According to RPBE//r2SCAN+rVV10, the removal of one surface atom as IrBr3(g) on Ir(111) + 15.7 Br/nm² (adsorbed on the bare surface) (0.76 nm² cell) (remark: not checked against measurements; a rebuilt layer, which a real surface needn't reach; an upper bound) has a removal energy (at the easiest site found, with any ligands taken from the surface) of 1.12 eV. At the rev-vdW-DF2 level, a single Se-for-W substitution in a freestanding 2H-WSe2 monolayer strained in plane to εxx = εyy = +2% shows a most stable charge with Fermi level in mid gap of 0.00 e. According to a mean-field microkinetic model on optB88-vdW//rev-vdW-DF2 (worse than guessing on published processes), CoSi2 deposition on silicon-terminated CoSi2(111) by thermal ALD with alternating pulses of Co[MeC(NMe)2]2 (first) and SiH3Cl (doses: 10 Pa for 2 s then 100 Pa for 10 s, with 5 s purges, Me-amd: N,N'-dimethylacetamidinate) (remark: this model missed its lab check; growth from the precursor alone may be false; the precursor already loosens a ligand as it lands; the model has no sink for the precursor's carbon, so any that stays limits growth; some by-products' volatility is assumed; saturation is unsure, as dense layers rebuild the surface; no growth of CoSi2, with solid C favoured; that may be false, as this functional puts deposition too far uphill) has a net Co growth per cycle (100 °C) of 0.00 atoms/nm² and a net Si growth per cycle (100 °C) of 0.00 atoms/nm². At the HSE06 + transition-state theory with r2SCAN prefactors level, an O vacancy in amorphous Ga-Zn oxide (Ga:Zn = 2:1) (168-atom sample no. 1) (remark: a learned potential made the glass; not checked against measurements) shows an activation energy of the defect's diffusivity (charge +2, 100 to 400 °C) of 2.02 eV and a log10 of the diffusivity's Arrhenius prefactor in cm²/s (charge +2, 100 to 400 °C) of -1.3. According to PBEsol on HSE06 geometries, Zn at the Si position (ZnSi) in 4H-carborundum (4H polytype, charge +1, spin 3/2, on the hexagonal site of Si, about C3v symmetry, nucleus: Si with 4 C at 1.87 to 1.89 Å, 1.87 Å from the atom with the most spin, mean of 3 alike) has a net spin on the atom (in its Voronoi cell) of 0.012 electrons. At the r2SCAN level, an O atom (bonded to 2 Ga and 1 Zn; 2.71 Å from the defect) at interstitial H (charge -1; as H on metal; nearest metals Ga at 1.9 Å, In at 1.9 Å, Ga at 3.2 Å, Ga at 3.2 Å and Ga at 3.4 Å) in amorphous InGaZnO4 (remark: not checked against measurements; a learned potential made the glass; usually not the lowest form at this charge; includes a lasting rearrangement of the glass; without the cell's charged background, about 0.2 eV higher per unit of positive charge; with the core hole its sign may differ) shows an initial-state O 1s binding-energy shift (relative to its element's mean in the defect-free film) of 0.26 eV and an initial-state O 1s binding-energy shift (relative to the same atom without the defect) of -0.05 eV. According to HSE06 ΔSCF on r2SCAN+rVV10 geometries, a Si atom (in C3H9Si; bonded to 3 C, and to O of the surface) of reacted SiMe3(OMe) (split into C3H9Si (on O) and CH3O (on Hf)) on monoclinic HfO2(-111) hydroxylated to 2.3 bridged and 2.3 terminal OH groups/nm² (coverage 0.76 per nm²) (remark: not checked against measurements; other products may be lower) has a core-level Si 2p3/2 binding-energy shift (relative to Si bonded to O and 3 C in gaseous SiMe3(OMe)) of -0.10 eV. According to HSE06, Pca2₁ Hf0.5Zr0.5O2 with 3.12% Ta on cation sites and 1.56% N on anion sites (stress-free, one quasi-random Zr16Hf15TaO63N cell) (remark: not checked against measurements) has a mean optical permittivity of 4.63. According to LAK on r2SCAN geometries, an O atom (bonded to 4 In; 3.73 Å from the defect) at an O vacancy (charge +2; the missing O was bonded to 3 In; nearest metals In at 2.3 Å, In at 2.3 Å, In at 2.5 Å, In at 3.1 Å and In at 3.2 Å) in amorphous In-Ga-Zn oxide (In:Ga:Zn = 10:1:1) (remark: such values missed their lab check; a learned potential made the glass) has a quadrupole coupling C_Q of ¹⁷O of -2.37 MHz. At the HSE06-D3(BJ) on r2SCAN+rVV10 geometries level, a parallel bilayer of boron phosphide on WS2 sliding from AbA Bc to AbA Ca stacking (sites lettered from the bottom, anions in capitals, strained to a common lattice) (remark: not checked against measurements; only one of the two stackings is stable, so it can't switch) shows a change in the electrostatic potential step (vacuum above minus below) of -31.9 mV and a switchable 2D polarization (half the magnitude of the change in the vertical dipole per area) of 0.141 pC/m. At the r2SCAN-D4//PBE0-D3(BJ) level, the gas-phase reaction W(OEt)6 → W(OH)(OEt)5 + C2H4 (remark: not checked against measurements) shows an activation enthalpy at 298 K (one step) of 242.5 kJ/mol. According to RPBE-D3//r2SCAN+rVV10, MoCl5 adsorbed on AlN(0001), with NH2 on three in four of the top Al atoms and NH3 on the rest (coverage 1.00 per nm², reacted: split into MoNH2Cl4 (with NH2 from the surface, unbound) and Cl (on Al), 1 Mo-Cl bond opened) (remark: not checked against measurements; the slab has an unscreened polarization field; other products may be lower) has a reactive adsorption energy from the gas (negative if exothermic) of -1.57 eV. According to harmonic transition-state theory on rev-vdW-DF2, the reaction CH3NC(CH3)N* + O* → CH3C(N)NCH2* + OH* on Cu(111) (remark: this method missed its lab check on barriers) has a log10 of the forward rate constant in s⁻¹ (200 °C, per site at unit coverages) of 5.5, a log10 of the forward rate constant in s⁻¹ (300 °C, per site at unit coverages) of 6.6, a log10 of the forward rate constant in s⁻¹ (400 °C, per site at unit coverages) of 7.4 and a log10 of the backward rate constant in s⁻¹ (300 °C, per site at unit coverages) of 8.0. According to one-shot HSE06 on r2SCAN+rVV10 orbitals and geometries, a free-standing (0001)-cut membrane of corundum-structured Al2O3 (R-3c) comprising 7 cationic layers (indexed on a 4.8 × 4.8 × 13.0 Å cell, 2×2 cell, bare) (remark: this method missed its lab check; the k-mesh can miss a band edge) has an ionisation energy (from the bulk band edge, mean of both faces) of 7.58 eV. According to detailed balance with unit sticking on rev-vdW-DF2, Al(N(CH3)2)Cl2 adsorbed on Al/Ni-terminated NiAl(110) (remark: this method missed its lab check on binding energies) has a log10 of the desorption rate constant in s⁻¹ (200 °C) of -4.3, a log10 of the desorption rate constant in s⁻¹ (300 °C) of -0.4 and a log10 of the desorption rate constant in s⁻¹ (400 °C) of 2.3. At the TASK on r2SCAN+rVV10 geometries level, a short-circuited TiC(001)/KNbO3(001)/TiC(001) heterostructure with KNbO3 in the tetragonal P4mm phase (17 cation planes thick, ending in NbO2, rock-salt TiC strained to fit the film, abrupt single-domain model) (remark: not checked against measurements; the electrode is strained by up to 8.1%; sensitive to the k-mesh; carriers spilled into the film in r2SCAN+rVV10, so barriers and fields reflect a pinned band edge, not the interface) shows an out-of-plane electric field in the film (negative if it opposes the polarization) of -1.2 MV/cm. At the transition-state theory on r2SCAN+rVV10 level, Ge2H6 adsorbed on amorphous SiO2 with 4.1×10¹⁴ OH/cm² (1.45 nm² cell) (remark: not checked against measurements; one patch of a glass that a learned potential made; the slab has a lower form) shows a Arrhenius activation energy of molecular desorption (250 °C) of 0.42 eV, a log10 of the prefactor of molecular desorption in s⁻¹ (250 °C) of 15.7, a log10 of the rate constant of molecular desorption in s⁻¹ (150 °C) of 10.7, a log10 of the rate constant of molecular desorption in s⁻¹ (250 °C) of 11.7, a log10 of the rate constant of molecular desorption in s⁻¹ (350 °C) of 12.3 and a log10 of the rate constant of molecular desorption in s⁻¹ (450 °C) of 12.7. At the PBEsol on r2SCAN+rVV10 geometries level, a free-standing (001) slab of antipolar orthorhombic (Pbca) Hf0.5Zr0.5O2 with 6 cation layers (indexed on a 10.0 × 5.2 × 5.1 Å cell, Hf and Zr in alternate planes, at +3% biaxial strain, bare) (remark: not checked against measurements) shows a surface energy (mean of both faces, relative to the equally strained crystal) of 1.57 J/m2, an energy relative to the bulk monoclinic (P21/c) phase without strain of 587.2 meV per cation, an energy of the equally strained crystal that it was cut from relative to the bulk monoclinic (P21/c) phase without strain of 131.7 meV per cation and a magnitude of the difference between its faces' vacuum levels of 0.00 eV. According to DD-RSH-CAM, the Al interstitial (Al_i) in arsenic(III) selenide [C2/m] (remark: a lower state may be missing; a charge may not be stable; this method missed its lab check) has a transition level above valence band (+3/+1) of 0.20 eV and a transition level below conduction band (+3/+1) of 0.74 eV. At the r2SCAN on r2SCAN+rVV10 geometries level, a C atom (bonded to 3 H and Al) of intact adsorbed AlMe3 on clean β-Si3N4(0001) surface (coverage 0.67 per nm²) (remark: the surface is metastable, as it has a lower form; at best metastable, as a reacted form is lower) shows a Bader charge of C (ground state) of -0.77 e, a Bader charge of C (with the core hole, counting its charge) of -1.39 e and an adsorbate's gain of Bader electrons with the core hole (which overstates the charge transfer) of 0.18. According to ωB97M-V/SMD//B3LYP-D4, the first transition state in the aqueous cleavage of the Si-N bond of Si(SiH3)(NH2)2-NHSiH3 (a cluster model of silicon-rich nitride) by HF with H3O⁺ (3 further explicit waters, etchant at 1 mol/L, its parts already together, associative path; at this point: Si-F forms) has a Si-N Wiberg bond order (bond to the leaving group) of 0.84, an intrinsic atomic orbital charge on the central Si of 1.33 e, an intrinsic atomic orbital charge on the leaving N of -1.18 e and a Si-F Wiberg bond order (forming bond) of 0.16. According to PBEsol, the band of the rock of SiH3 bonded to Si (2 modes per cell) at the reacting site after the step Si2H6(g) → Si2H5* + H* (at an adatom and the nearest rest atom (bare Si and bare Si)) on clean Si(111)-2×2 with adatoms (1.5 nm² cell) (remark: not checked against measurements; the product may have lower forms; rough, from few k-points) has an infrared intensity (per cell, summed over both in-plane directions) of 18 km/mol. According to PW6B95-D3(BJ)//ωB97X-D3(BJ), the gas-phase ligand exchange RhCl(CO)2 + SiH2Cl2 → RhH(CO)2 + SiHCl3 (remark: not checked against measurements) has a reaction enthalpy at 298 K of -9.8 kJ/mol. At the DD-RSH-CAM level, the Fe interstitial (Fe_i) in magnesia [Fm-3m] (remark: a lower state may be missing; this method missed its lab check on levels) shows an emission width at 300 K (hole capture at charge +1) of 0.82 eV.